Simulation summary

Formula  Symmetry  System  Functional  Remark  Result
Na3TaS4  I-42m  -  WC  -  harmonic mean of the directional hole effective masses 3.229 mₑ
BaAuCu  P-6m2  Ag substituting for Au, 1 in 8  HSE06  doubtful  N(E) within ~0.4 eV of EF 0.338 states/eV per atom